First-principles data

adsorbate-free (111) surface of CoSi<sub>2</sub> with Si/Co/Si as its top three atomic layers, I atom (bonded to Hf; one of 2 alike) of intact adsorbed HfI4, θ = 0.91 nm⁻² / r²SCAN+rVV10 (remark: at best metastable, as a reacted form is lower) / d(I–Hf): 2.70 angstrom / vertical position with respect to the top non-H surface atom prior to adsorption: 3.6 angstrom